First-principles data

NH(ads) → H(ads) + N(ads) on Rh(211) at 9.4 nm⁻² NH precoverage, supercell area of 1.07 nm² by RPBE//rev-vdW-DF2 (remark: the layer rearranges into a higher form than its reference, and a lower one may exist) → reverse activation energy relative to the separately adsorbed products 0.66 eV
Al(CH2CHCH2) on the Al-terminated (100) surface of NiAl by rev-vdW-DF2 (remark: some starts fell apart, so it may be short-lived) → adsorbate net charge from Bader charge analysis -1.88 e, adsorbate-induced work function change, one adsorbate per 1.0 nm² -0.15 eV, highest harmonic vibrational frequency of the adsorbate 2943 1/cm
magnesium monoxide (MgO), gold dopant on a magnesium site, charge +2, spin 1/2, about D4h symmetry, nucleus: O with 1 Au at 2.02 Å and 5 Mg at 2.15 to 2.26 Å, 2.02 Å from the atom with the most spin, mean of 4 alike by PBEsol on HSE06 geometries → isotropic ¹⁷O hyperfine constant A_iso -8.33 MHz, axial component of the ¹⁷O hyperfine tensor, (A∥ − A_iso)/2 -4.91 MHz, oxygen-17 quadrupole coupling constant (QCC) -8.27 MHz, net unpaired spin inside the atomic Voronoi polyhedron 0.026 electrons
monoclinic ZrO2 in P21/c, Ca on Zr's site next to Ta on Zr's site, charge -2, spin 1/2, about C1 symmetry, nucleus: Zr with 7 O at 1.98 to 2.34 Å, 3.9 Å from the atom with the most spin by DD-PBE0 on HSE06 geometries → net unpaired spin inside the atomic Voronoi polyhedron 0.036 electrons